compound, space group, case, method, remark, result
GaAl₃N₃As, P3m1, "neutral V_N defect (next to 1 Al and 3 Ga), simulation box of 32 atoms", AM05, -, density of states N(E) averaged over approximately E_F ± 0.4 eV 0.147 states/eV per atom
Y2InP, R-3m, "neutral P vacancy, 28-atom cell", HSE, -, density of states N(E) averaged over approximately E_F ± 0.4 eV 0.406 states/eV per atom
YRhPt, C2/m, "Ag_Rh defect, on 1 of 12 sublattice sites", r²SCAN, -, density of states N(E) averaged over approximately E_F ± 0.4 eV 0.705 states/eV per atom
MnCo₂Al, Fm3̄m, "Cd_Al defect, on 1 of 8 sublattice sites", GGA-PBEsol, -, density of states N(E) averaged over approximately E_F ± 0.4 eV 0.819 states/eV per atom; spin polarization P close to the Fermi level 58.56 %; M_tot per cell 31.46 Bohr magnetons; maximum local spin moment 2.674 Bohr magnetons
ZrCrB, P4/nmm, -, GGA-PBEsol, -, density of states N(E) averaged over approximately E_F ± 0.4 eV 0.613 states/eV per atom
Ag₃Sb, Pmmn, -, GGA-PBEsol, -, density of states N(E) averaged over approximately E_F ± 0.4 eV 0.247 states/eV per atom
NbRh, Pmma, -, r²SCAN, -, density of states N(E) averaged over approximately E_F ± 0.4 eV 0.934 states/eV per atom
W₃Ru, Pm3̄n, "vanadium incorporated on the W sublattice, on 1 of 24 sublattice sites", HSE, -, density of states N(E) averaged over approximately E_F ± 0.4 eV 0.758 states/eV per atom
delafossite PdCoO₂, R3̄m, "neutral Cᵢ defect, simulation box of 28 atoms", SCAN, -, density of states N(E) averaged over approximately E_F ± 0.4 eV 0.184 states/eV per atom
La₁₂Y₃In, P4/mmm, "neutral V_La defect (site 3 of 5), simulation box of 32 atoms", GGA-PBEsol, -, density of states N(E) averaged over approximately E_F ± 0.4 eV 1.424 states/eV per atom
Zr₅Sn₃N, P6₃/mcm, "neutral V_Zr defect (17-fold site), simulation box of 36 atoms", HSE, -, density of states N(E) averaged over approximately E_F ± 0.4 eV 0.442 states/eV per atom
FeCoPd₂P₂, P4̄m2, -, HSE12s, -, density of states N(E) averaged over approximately E_F ± 0.4 eV 0.329 states/eV per atom
FeB, Cmcm, "As_Fe defect, on 1 of 12 sublattice sites", GGA-PBEsol, -, density of states N(E) averaged over approximately E_F ± 0.4 eV 0.665 states/eV per atom; spin polarization P close to the Fermi level -25.11 %; M_tot per cell 6.081 Bohr magnetons; maximum local spin moment 0.866 Bohr magnetons
Ti2VMo5, I4/mmm, "neutral Ti-on-Mo antisite (next to 8 Mo), 32-atom cell", HSEsol, -, density of states N(E) averaged over approximately E_F ± 0.4 eV 0.963 states/eV per atom
CaNiN, P4₂/mmc, -, HISS, -, density of states N(E) averaged over approximately E_F ± 0.4 eV 0.357 states/eV per atom
Ti4Pd5Zn, P4/mmm, "Ni substituting for Pd (site 3 of 3), 1 in 20", r²SCAN, "doubtful: the cells may be in different spin or electronic states, so their differences needn't come from the stated change", density of states N(E) averaged over approximately E_F ± 0.4 eV 0.770 states/eV per atom; spin polarization P close to the Fermi level 14.16 %; M_tot per cell 12.72 Bohr magnetons; maximum local spin moment 0.712 Bohr magnetons